First-principles data

Q: What does transition-state theory on rev-vdW-DF2//r²SCAN+rVV10 give for trichloro(cyclopentadienyl)hafnium adsorbed on a full inhibitor layer of bis(dimethylamino)dimethylsilane (bound by SiMe2(NMe2)2 + H* → SiC4H12N* + C2H7N; 2.1 per nm²) on amorphous SiO2 with 4.1 OH per nm² (1.45 nm² cell, gas at 10 Pa) (remark: not checked against measurements; one patch of a glass that a learned potential made; the slab has a lower form; with estimated vibrations)?
A: The log10 θ_mol,eq (fractional, non-reactive) at 250 °C is -7.9.

Task: estimate the transition-state theory on optB88-vdW//r²SCAN+rVV10 result for tetrakis(dimethylamido)hafnium adsorbed on a full inhibitor layer of pivalic acid (bound by tBuCOOH + NH2* → C5H9O2* + NH3; 3.4 per nm²), less one molecule per cell, on amorphous Si3N4 with surface densities of 4.3 NH2 and 4.3 NH per nm² (in-plane cell area 1.16 nm², pressure of the gas 10 Pa) (remark: not checked against measurements; one patch of a glass that a learned potential made; the slab has a lower form; with estimated vibrations).
Answer: log10 θ_mol,eq (fractional, non-reactive) at 250 °C -5.7

Q: What does transition-state theory on r²SCAN+rVV10 give for HfI4 adsorbed on a full inhibitor layer of bis(dimethylamino)dimethylsilane (bound by SiMe2(NMe2)2 → SiC4H12N* + C2H6N*; 1.3 per nm²) on bare W(110) (1.48 nm² cell, gas at 10 Pa) (remark: not checked against measurements; it binds more strongly between the inhibitors; with estimated vibrations)?
A: The log10 θ_mol,eq (fractional, non-reactive) at 250 °C is -9.3.

Q: What does transition-state theory on optB88-vdW//r²SCAN+rVV10 give for HfCl4 adsorbed on bare Ru(10-10) surface (in-plane cell area 0.92 nm², pressure of the gas 10 Pa) (remark: not checked against measurements; its electronic state is in doubt; r2SCAN+rVV10's magnetism here may be an artefact)?
A: The log10 θ_mol,eq (fractional, non-reactive) at 250 °C is 0.0.